Compound, Case, Functional, Remark, Result
"slab model of the monoclinic Hf₀.₅Zr₀.₅O₂ (101) surface (P21/c, free-standing, 12 cation layers)", "bare, with alternating planes of hafnium and zirconium", r²SCAN+rVV10, not checked against measurements, mean bond length of surface oxygen with 2 cation neighbours 1.99 Å; mean Bader charge q_B of μ_2-O at the surface -1.26 e; mean bond length of surface oxygen with 3 cation neighbours 2.12 Å; mean Bader charge q_B of μ_3-O at the surface -1.32 e; mean bond length of surface oxygen with 4 cation neighbours 2.19 Å; mean Bader charge q_B of μ_4-O at the surface -1.36 e
"slab model of the monoclinic HfO₂ (1̄01) surface (P21/c, free-standing, 5 cation layers)", clean surface, r²SCAN+rVV10, not checked against measurements, mean bond length of surface oxygen with 2 cation neighbours 2.01 Å; mean Bader charge q_B of μ_2-O at the surface -1.27 e; mean bond length of surface oxygen with 3 cation neighbours 2.11 Å; mean Bader charge q_B of μ_3-O at the surface -1.30 e
free-standing (112) slab of tetragonal (P42/nmc) ZrO₂ with 12 cation layers, "clean slab, indexed to a 3.6 × 3.6 × 5.2 Å bulk cell", r²SCAN+rVV10, not checked against measurements, mean bond length of surface oxygen with 2 cation neighbours 2.04 Å; mean Bader charge q_B of μ_2-O at the surface -1.26 e; mean bond length of surface oxygen with 3 cation neighbours 2.13 Å; mean Bader charge q_B of μ_3-O at the surface -1.32 e